First-principles data

- Zn2NCl (space group Pna21), (100) surface, 9.1 Å film: GGA-PBEsol E_vac − E_VBM 5.8 eV
- monoclinic Ga3Al2AsSb4 (space group Cm), (010) slab, thickness t = 8.6 Å: SevenNet-0 (machine-learned potential) specific surface energy 0.4 J/m2
- cubic Sc4Ir7Si6 (space group Im-3m), titanium replacing scandium, 1 out of 8: optB88-vdW (remark: doubtful: it includes the strain energy of another functional's geometry) substitution energy E_sub 0.9 eV
- MoTe2, neutral molybdenum on the tellurium site in a sheet, 36-atom simulation cell: GGA-PBEsol (remark: doubtful) E_vac − E_VBM 4.3 eV
- β-PbO (space group Pbcm), 2D form, 1 ML: HSE06@PBE electron affinity 1.9 eV
- orthorhombic BiInO3 (space group Pnma): GGA-PBEsol theoretical energy gap 2.1 eV
- tetragonal Ta3W2Cr3N4 (space group P4mm), carbon replacing nitrogen (next to 5 Ta and 1 W), 25% C doping: revPBE electronic DOS in a window of about ±0.4 eV centered on the Fermi energy 0.399 states/eV per atom
- fergusonite YNbO4 (space group C2/c), Zr substituting for Nb, 1 in 4: r²SCAN total spin moment m_s of the cell 1 Bohr magnetons, maximum atom-resolved spin moment 0.226 Bohr magnetons
- FeCu (space group P4/mmm), (110) surface, 3.5 Å film: LDA (VWN) electronic DOS in a window of about ±0.2 eV centered on the Fermi energy 1.077 states/eV per atom, spin polarization around the Fermi energy -72.16 %, maximum atom-resolved spin moment 2.632 Bohr magnetons
- orthorhombic CoFe (space group Cmmm), (010) slab, thickness t = 8.1 Å: GGA-PBE specific surface energy 2.3 J/m2
- Hf2Ti2C3N (space group R-3m), (11-20) surface, 7.9 Å film: DFT-LDA WF 3.7 eV
- Ga3N2As (space group Imm2), (100) surface, 6.9 Å film: DFT-LDA electron affinity 4.1 eV